DFT results

Ga2O3 (space group C2/m), β-gallia-type structure, axes b < c < a, β = 104°, in biaxial tension in (001), equal strains in the plane, free along its normal; r²SCAN (remark: past the first instability in r2SCAN); distance between the Ga-O neighbours that the load stretches most (at 6% biaxial strain) 2.102 Å; distance between the Ga-O neighbours that the load stretches most (at 8% biaxial strain) 2.152 Å; distance between the Ga-O neighbours that the load stretches most (at 10% biaxial strain) 2.270 Å; distance between the Ga-O neighbours that the load stretches most (at 11% biaxial strain) 2.427 Å; distance between the Ga-O neighbours that the load stretches most (at 12% biaxial strain) 2.683 Å